DFT results

r2SCAN meta-GGA gives BNi2Pd [Cmcm, no. 63] a ħω_p (intraband, unscreened) of 4.59 eV, a smallest principal value of unscreened ħω_p of 4.36 eV, a lowest plasmon energy of 21.35 eV, a localized surface plasmon resonance quality factor −ε1/ε2 at 633 nm of 0.52, a solar-weighted absorptance of an optically thick sample of 34 % and a visible transmittance T_vis at a film thickness of 10 nm of 27 %. r2SCAN meta-GGA predicts that BaMg2PtIn [I4mm] has a ħω_p (intraband, unscreened) of 4.79 eV, a lowest plasmon energy of 9.75 eV, a localized surface plasmon resonance quality factor −ε1/ε2 at 633 nm of 0.80, a solar-weighted absorptance of an optically thick sample of 32 %, a visible transmittance T_vis at a film thickness of 10 nm of 39 % and a spectral extent of optical hyperbolicity of 0.00 eV. r2SCAN meta-GGA predicts that MnNi2 [I4_1/amd, no. 141] has a ħω_p (intraband, unscreened) of 5.31 eV, a smallest principal value of unscreened ħω_p of 4.83 eV, a lowest plasmon energy of 12.05 eV, a localized surface plasmon resonance quality factor −ε1/ε2 at 633 nm of 0.07, a solar-weighted absorptance of an optically thick sample of 39 % and a visible transmittance T_vis at a film thickness of 10 nm of 20 %. r2SCAN meta-GGA gives Ca2Pd3Ge2 [C2/m] a ħω_p (intraband, unscreened) of 3.47 eV, a smallest principal value of unscreened ħω_p of 1.25 eV, a lowest plasmon energy of 12.99 eV, a localized surface plasmon resonance quality factor −ε1/ε2 at 633 nm of 0.30, a solar-weighted absorptance of an optically thick sample of 44 % and a visible transmittance T_vis at a film thickness of 10 nm of 38 %. r2SCAN meta-GGA gives RhZn5 [Cmmm] a ħω_p (intraband, unscreened) of 6.79 eV, a smallest principal value of unscreened ħω_p of 5.87 eV, a lowest plasmon energy of 14.13 eV, a localized surface plasmon resonance quality factor −ε1/ε2 at 633 nm of 0.24, a solar-weighted absorptance of an optically thick sample of 33 % and a visible transmittance T_vis at a film thickness of 10 nm of 28 %. r2SCAN meta-GGA predicts that Co3Fe2 [I4/mmm, no. 139] has a ħω_p (intraband, unscreened) of 6.99 eV, a smallest principal value of unscreened ħω_p of 6.75 eV, a lowest plasmon energy of 8.82 eV, a localized surface plasmon resonance quality factor −ε1/ε2 at 633 nm of 0.12, a solar-weighted absorptance of an optically thick sample of 37 % and a visible transmittance T_vis at a film thickness of 10 nm of 28 %. r2SCAN meta-GGA gives Cu4HfSi2 [P4_2/mnm, no. 136] a ħω_p (intraband, unscreened) of 4.22 eV, a smallest principal value of unscreened ħω_p of 4.14 eV, a lowest plasmon energy of 17.64 eV, a solar-weighted absorptance of an optically thick sample of 43 %, a visible transmittance T_vis at a film thickness of 10 nm of 30 % and a spectral extent of optical hyperbolicity of 0.00 eV. r2SCAN meta-GGA gives MgAg14Sn [P4/mmm] a ħω_p (intraband, unscreened) of 6.71 eV, a localized surface plasmon resonance quality factor −ε1/ε2 at 633 nm of 3.1, a solar-weighted absorptance of an optically thick sample of 15 %, a visible transmittance T_vis at a film thickness of 10 nm of 42 %, a spectral extent of optical hyperbolicity of 0.00 eV and a ⟨ε2^inter⟩ (800–2500 nm) of 42.